Calculated properties

Formula	Symmetry	Method	Theoretical band-gap energy [eV]
trigonal CsCd<sub>2</sub>NpBr<sub>8</sub>	No. 147	HSE06 hybrid DFT	3.37